At the MACE-MPA-0 (machine-learned potential) level, KNaCu2Se2 in #164 shows a volume of 23.3 Å³/atom.
At the PET-OMat-S (machine-learned potential) level, VRh4 in #87 shows a lowest optical phonon at the zone centre (negative if imaginary) of 129.4 cm⁻¹.
According to DD-r2SCANH, MgCd2Se3 in Cc has a calculated band gap of 2.75 eV.
At the HISS level, Cd2Sn2P3Sb in #5 ((010) plane strained biaxially by +1.5%) shows a calculated smallest direct gap of 1.108 eV, an energy relative to the unstrained cell of 3.343 meV/atom and a mean in-plane stress, positive in tension of 1.296 GPa.
At the r2SCAN+rVV10 level, CsKCdO2 in C2/m shows a calculated band gap of 1.79 eV.
According to MS1, SrCaRh2Ge2 in #99 has a density of states within about 0.2 eV of the Fermi level of 0.564 states/eV per atom.
According to SOGGA, RhPdZnAl in P4mm (+3% uniaxial strain along [110]) has a volume of 13.5 Å³/atom.
At the DFT-LDA level, Zr2Te4SeS in #6 shows a density of states within about 0.4 eV of the Fermi level of 0.211 states/eV per atom.
At the r2SCAN meta-GGA level, MgZn3S2Se2 in #6 shows a density of 4.190 g/cm³, a mean distance to the nearest neighbour of 2.392 Å, a lattice constant a of 6.847 Å, a lattice constant b of 3.949 Å, a lattice constant c of 6.876 Å and a β of the conventional cell of 109.4 °.
According to BEEF-vdW, Ti2Ta2SeS in #74 has a formation energy of -0.82 eV/atom.
According to PBEsol+D3(BJ), Cs2SrZn2Se3S in Cm (remark: doubtful: it includes the strain energy of another functional's geometry) has a formation energy of -1.22 eV/atom.
At the HSE06 hybrid DFT level, Ag3PO4 in P-3m1 (-0.5% uniaxial strain along [11-20]) shows a mean transverse strain of 0.227 %.
At the r2SCAN meta-GGA level, Sr2CoAuP2 in P-6m2 shows a volume of 21.8 Å³/atom.
At the vdW-DF2 level, In4GaAs5 in #44 shows a volume of 31.1 Å³/atom.
According to DFT (PBEsol), CsKPbF6 in #149 has a volume of 23.6 Å³/atom.
At the MACE-MPA-0 (machine-learned potential) level, Pd2CuSn4 in #166 ((10-10) plane strained biaxially by -1.6%) shows an energy relative to the unstrained cell of 2.452 meV/atom and a mean in-plane stress, positive in tension of -1.165 GPa.
According to r2SCAN meta-GGA, MgCd3Hg2S6 in #156 has a formation energy of -0.76 eV/atom.
At the HSE06 hybrid DFT level, Sn2SeS in #6 (remark: doubtful: it includes the strain energy of another functional's geometry) shows an energy of mixing from SnS and SnSe in the P21/m structure of 4.518 meV/atom.
According to r2SCAN meta-GGA, Sc2Mn3Fe in #166 (remark: doubtful) has a formation energy of 0.06 eV/atom.
At the r2SCAN meta-GGA level, NaAlGe in #216 shows a formation energy of -0.12 eV/atom.
At the SOGGA11 level, MgTi2O4 in #63 shows a volume of 9.9 Å³/atom.
At the SevenNet-l3i5 (machine-learned potential) level, GdNbO4 in #141 shows a lowest optical phonon at the zone centre (negative if imaginary) of 76.30 cm⁻¹.
At the DFT (PBEsol) level, AgCuSn in #9 (same cell size and shape as AgCuAl) shows a density of states within about 0.2 eV of the Fermi level of 0.256 states/eV per atom, a Drude plasma energy (mean over directions) of 6.537 eV and a resistivity times mean free path, ρλ (mean over directions) of 11.71 10⁻¹⁶ Ω m².
At the DFT-LDA level, MgHgS2 in #166 shows an electron effective mass of 0.22 m_e.